DFT results

rev-vdW-DF2//r2SCAN+rVV10 run on COS adsorbed on silicon (100)-(2×1) terminated with one H per dimer atom, coverage 0.85 per nm², reacted: its S on 1 Si, its C on 1 Si, inserted into a surface bond, and in the surface 1 Si-Si bond opened (remark: not checked against measurements; other products may be lower) finished: energy change on reactive adsorption of the gas-phase molecule (negative if exothermic) = -0.31 eV
HSE06-D3//r2SCAN+rVV10 run on atomic Cl adsorbed on α-cristobalite SiO2(101) with 2.4 OSiMe3 and 2.4 OH per nm², coverage 0.61 per nm², reacted: on 1 Si, CH3 came loose from the slab, and in the surface 1 Si-C bond opened (remark: not checked against measurements; one of several forms of this termination; other products may be lower) finished: energy change on reactive adsorption of the gas-phase molecule (negative if exothermic) = -1.30 eV